r²SCAN gives CaScSb2 [I4/mmm] a compression modulus of 36 GPa.

PET-OMat-S (machine-learned potential) gives BaHfAsPO8 [Cm] ((100) biaxial strain, ε = +2.4%) a strain-induced change in total energy of 7.599 meV per atom and a ⟨σ∥⟩ (tension positive) of 3.075 GPa.

r²SCAN gives In7Sn2 [P-31m] a formation energy from the elements of 0.1 eV atom⁻¹.

HSE06 gives ordered Sn2Ge0.5Si0.5C [Pm] a density of states within about 0.2 eV of the Fermi energy of 0.142 states/eV per atom.

PBEsol predicts that LaAlTa2O8 [P2] has a strong-absorption onset (α = 10 μm⁻¹) of 4.188 eV, a R at 589 nm of 16.37 %, a refractive index at 589 nm of 2.359, an extinction coefficient at 589 nm of 0.000 and a refractive index at 193 nm of 2.084.

PBEsol gives Ba3Zn2Ge2 [Immm] (remark: without LO-TO splitting) a highest Γ-point phonon frequency of 180 cm^-1.

PBEsol predicts that Pb3ZrTiSnO9 [Cm] has a conduction-band effective mass of 0.36 m₀.

LDA predicts that Hf2PtSi2 [C2/m] (with the lattice vectors of Hf2NiSi2) has a computed E_gap of 0.0 eV.